First-principles data

When ScPtCo2 (P4/mmm) (spins up-down-up-down) is calculated with r2SCAN (remark: doubtful: it relaxed to a cell whose proportions differ from the given one's by over 8%), the D(E) averaged from about 0.4 eV below to about 0.4 eV above E_F is 0.563 states/eV per atom, the largest local spin magnetic moment μ_spin is 1.653 μB and the relative energy vs. the run started with all spins parallel is -2.389 meV per Co atom. We ran PBEsol on orthorhombic CuCd2GaSe4 (Pmn21) (remark: doubtful) and found that its k (589 nm) is 0.743. When orthorhombic In6PSb5 (Pmm2) is calculated with HSE06, the calculated E_gap is 0.18 eV. When tetragonal Cs2AgCuBr6 (I4/mmm) is calculated with PBEsol (remark: without LO-TO splitting), the top zone-centre optical mode is 249 cm⁻¹. When orthorhombic Fe2Co5 (Immm) is calculated with MACE-MPA-0 (machine-learned potential), the bulk modulus K is 153 GPa. We ran LDA on hexagonal U2Co3Si (P63/mmc) ((0001) plane strained biaxially by +2.4%) and found that its calculated E_gap is 0.00 eV. We ran HSE06 on orthorhombic SrCaZnS3 (Cmcm) (lattice parameters set to BaCaZnS3 values) and found that its calculated minimum direct energy gap is 3.409 eV. We ran SevenNet-0 (machine-learned potential) on Zn3CuO4 (P-43m) and found that its E_form is -1.18 eV atom⁻¹.